Simulation summary

| formula | case | functional | remark | result |
|---|---|---|---|---|
| dissociative ionization of gaseous MnH by electron impact to give Mn + H⁺ + 2 e⁻ | - | B2GP-PLYP-D3(BJ)//ωB97X-D3(BJ) | not checked against measurements; a ground state's spin is unsure | thermochemical threshold energy at 0 K 15.02 eV |
| β-phase Si₃N₄(0001) with 6.0 NH₂ and 6.0 NH per square nanometre and HBr adsorbed on it | associative (non-dissociative) adsorption at 0.67 nm⁻² | CCSD(T)-corrected RPA+rSE//r2SCAN+rVV10 | not checked against measurements; at best metastable, as a reacted form is lower in r2SCAN+rVV10 | adsorption energy (negative if bound) -0.17 eV |